Simulation summary

Sc2C (I41/amd); HSE06 (remark: doubtful); calculated bandgap energy: 0.4 eV
monoclinic BaKAuF6 (C2, monoclinic); r²SCAN (remark: doubtful); average electron effective mass: 4.13 m_e